Simulation summary

Task: estimate the r²SCAN+rVV10 result for a single Ni self-adatom on Ni(111) under 3% biaxial tension (remark: this method missed its lab check on metal adatoms).
Answer: adatom adsorption energy E_ads (gas-phase atom as zero, negative if bound) -3.574 eV

Q: What does transition-state theory on HSE06-D3(BJ)//r²SCAN+rVV10 give for the etch step (*N)(*O)2Si(NH2) + HF(g) → (*O)2SiF(NH2) + *NH (HF breaking the Si-N back bond) on amorphous Si2N2O with NH2, OH and NH surface densities of 1.7, 3.4 and 3.4 nm⁻², respectively (at the Si that starts bonded to O at 1.63, O at 1.64, N at 1.71 and N at 1.72 Å, whose 1.72 Å bond breaks, 1.18 nm² cell) (remark: r2SCAN+rVV10 missed its lab check on barriers; a lower path may exist; its edge-sharing tetrahedra may be unusually reactive; one patch of a glass that a learned potential made; one site of one small amorphous model; the surface is metastable, as it has a lower form)?
A: The decadic logarithm of the barrier-crossing frequency per vacant site in s⁻¹ from the gas at 1 Torr and 250 °C is -3.0, the decadic logarithm of the barrier-crossing frequency per vacant site in s⁻¹ from the gas at 1 Torr and 600 °C is -0.9, the log₁₀[k(25 °C)/s⁻¹] for reaction from the adsorbed complex is -11.1, the log₁₀[k(250 °C)/s⁻¹] for reaction from the adsorbed complex is -0.7 and the log₁₀[k(600 °C)/s⁻¹] for reaction from the adsorbed complex is 4.8.

Q: What does HISS give for interstitial H near the interface of HfO2 on Ge(001) (0.2 Å into the amorphous HfO2 from interface 1, the upper (001) face of Ge against HfO2, bonded to 1 O at charge +1, bonded to 1 O at charge -1) (remark: one site in one model; one charge is only metastable; includes a wider rearrangement of the stack; the H stays a proton, with its electrons on the stack's own atoms; its depth differs with its charge; the same calculation in HSE06 missed its lab check)?
A: The Fermi energy relative to the Ge VBM at which charge states +1 and 0 are equally stable is 1.14 eV.

Task: estimate the TASK result for an N vacancy near the interface of Si3N4 on polar Al0.25Ga0.75N surfaces (1.4 Å into the Al0.25Ga0.75N from interface 1, the metal face, (0001), of Al0.25Ga0.75N against Si3N4) (remark: one site in one model; a metastable level in HSE06; the same calculation in HSE06 missed its lab check).
Answer: ε(+3/+2) − E_VBM, Al0.25Ga0.75N 0.24 eV

Q: What does r²SCAN on HSE06 geometries give for a substitutional cobalt impurity at the aluminum site in w-aluminium nitride (charge -2, spin 1, about C1 symmetry, nucleus: Al with 4 N at 1.81 to 1.92 Å, 3.15 Å from the atom with the most spin) (remark: the isotropic part lacks core polarization)?
A: The ²⁷Al isotropic hyperfine coupling constant is 3.83 MHz and the b(²⁷Al) = (A∥ − A_iso)/2 is 0.64 MHz.

Q: What does r²SCAN give for oxygen-vacancy-assisted migration of oxygen-site sulfur in monoclinic gallium sesquioxide (path: the lowest for long-range travel along one line, charge 0) (remark: a doubtful electronic state; not checked against measurements)?
A: The migration barrier Em is 3.37 eV.

Task: estimate the optB88-vdW//rev-vdW-DF2 result for the reaction MoHCp2* → MoH(Cp)* + (Cp)* on Si-terminated Mo5Si3(110) (remark: this method puts whole depositions too far uphill).
Answer: reaction energy with each species adsorbed separately -0.98 eV

Task: estimate the transition-state theory on HSE06-D3(BJ)//r²SCAN+rVV10 result for the reaction Ge-H* + WF6 → Ge-WF5* + HF (ligand exchange on a hydrogen-ended surface) on Ge(111), with one H on each top Ge atom (1.25 nm² cell) (remark: not checked against measurements).
Answer: log10 of the number of barrier crossings per second per free site from the gas at 1 Torr, 100 °C -16.7, log10 of the number of barrier crossings per second per free site from the gas at 1 Torr, 200 °C -12.8, log10 of the number of barrier crossings per second per free site from the gas at 1 Torr, 300 °C -10.3 and log10 of the number of barrier crossings per second per free site from the gas at 1 Torr, 400 °C -8.4

Q: What does r²SCAN+rVV10//rev-vdW-DF2 give for the reaction CoCp2(g) + Si2H6(g) → CoSi2(s) + 5 C2H2(g) + 3 H2(g) (remark: this method missed its lab check, putting depositions too far uphill)?
A: The ZPE-uncorrected reaction energy (electronic energies only) is 9.00 eV, the reaction free energy at 200 °C with each gas at 1 bar is 4.40 eV, the reaction free energy at 300 °C with each gas at 1 bar is 3.55 eV and the reaction free energy at 400 °C with each gas at 1 bar is 2.69 eV.

Task: estimate the LDA on r²SCAN+rVV10 geometries result for the short-circuited W(110)/Pca2_1-ZrO2(001)/W(110) heterostructure (8 cation planes thick, bcc W strained to fit the film, abrupt single-domain model, polarization counted from cubic fluorite, with 1 O removed for each outermost cation at its top interface, polarized away from the top interface) (remark: not checked against measurements).
Answer: Ez in the film (+z along the out-of-plane polarization) 3.3 MV/cm

Q: What does rev-vdW-DF2 on r²SCAN+rVV10 geometries give for one N atom on free-standing monolayer 1H-MoS2 with two S vacancies, one in each face and as close as they can be (where it lands)?
A: The total magnetization is 1 Bohr magnetons.

Q: What does rev-vdW-DF2 give for an ordered monolayer of the thiol C12H23F3S (R-SH → RS* + ½ H2, R = 12,12,12-trifluorododecyl) on clean platinum (111) surface (5 molecules per nm², 1 per cell) (remark: this kind of calculation missed its lab check; such tilts were far too large)?
A: The chain tilt θt away from the perpendicular to the surface is 30 °.